First-principles data

Within r²SCAN, tetragonal N2PtSr2 in I4/mmm (temperature: 300 K) is found to have an upper cut-off frequency enclosing 50% of the integrated spectral thermal conductivity κ(ω) of 67 cm-1 and an upper cut-off frequency enclosing 90% of the integrated spectral thermal conductivity κ(ω) of 133 cm-1.
CaAl2S4 in Fddd (at 600 K) was studied in r²SCAN, where its upper cut-off frequency enclosing 50% of the integrated spectral thermal conductivity κ(ω) equals 52 cm-1 and its upper cut-off frequency enclosing 90% of the integrated spectral thermal conductivity κ(ω) equals 229 cm-1.
Within r²SCAN, Li2CaHfF8 in I-4 (at 300 K) is found to have an upper cut-off frequency enclosing 50% of the integrated spectral thermal conductivity κ(ω) of 48 cm-1 and an upper cut-off frequency enclosing 90% of the integrated spectral thermal conductivity κ(ω) of 163 cm-1.
tetragonal BeN2Sn in I-42d (temperature: 300 K) was studied in r²SCAN, where its upper cut-off frequency enclosing 50% of the integrated spectral thermal conductivity κ(ω) equals 82 cm-1 and its upper cut-off frequency enclosing 90% of the integrated spectral thermal conductivity κ(ω) equals 175 cm-1.
marcasite-type OsP2 in Pnnm (temperature: 600 K) was studied in r²SCAN, where its upper cut-off frequency enclosing 50% of the integrated spectral thermal conductivity κ(ω) equals 88 cm-1 and its upper cut-off frequency enclosing 90% of the integrated spectral thermal conductivity κ(ω) equals 198 cm-1.
Within r²SCAN, monoclinic O4SnW in P2_1/c (temperature: 300 K) is found to have an upper cut-off frequency enclosing 50% of the integrated spectral thermal conductivity κ(ω) of 36 cm-1 and an upper cut-off frequency enclosing 90% of the integrated spectral thermal conductivity κ(ω) of 263 cm-1.
RbLaW2O8 in C2/m (at 600 K) was studied in r²SCAN, where its upper cut-off frequency enclosing 50% of the integrated spectral thermal conductivity κ(ω) equals 46 cm-1 and its upper cut-off frequency enclosing 90% of the integrated spectral thermal conductivity κ(ω) equals 389 cm-1.
rhombohedral HgIn4P4S in R3m (temperature: 300 K) was studied in r2SCAN+rVV10, where its upper cut-off frequency enclosing 50% of the integrated spectral thermal conductivity κ(ω) equals 67 cm-1 and its upper cut-off frequency enclosing 90% of the integrated spectral thermal conductivity κ(ω) equals 131 cm-1.
wurtz-stannite CdGeLi2S4 (temperature: 600 K) was studied in r²SCAN, where its upper cut-off frequency enclosing 50% of the integrated spectral thermal conductivity κ(ω) equals 33 cm-1 and its upper cut-off frequency enclosing 90% of the integrated spectral thermal conductivity κ(ω) equals 106 cm-1.
half-Heusler CoSbZr (temperature: 300 K) was studied in r²SCAN, where its upper cut-off frequency enclosing 50% of the integrated spectral thermal conductivity κ(ω) equals 115 cm-1 and its upper cut-off frequency enclosing 90% of the integrated spectral thermal conductivity κ(ω) equals 187 cm-1.
Within r2SCAN+rVV10, tetragonal AlBaGaSe4 in P4/nbm (temperature: 600 K) is found to have an upper cut-off frequency enclosing 50% of the integrated spectral thermal conductivity κ(ω) of 41 cm-1 and an upper cut-off frequency enclosing 90% of the integrated spectral thermal conductivity κ(ω) of 132 cm-1.
Within r2SCAN+rVV10, wurtzite MgTe (temperature: 300 K) is found to have an upper cut-off frequency enclosing 50% of the integrated spectral thermal conductivity κ(ω) of 34 cm-1 and an upper cut-off frequency enclosing 90% of the integrated spectral thermal conductivity κ(ω) of 76 cm-1.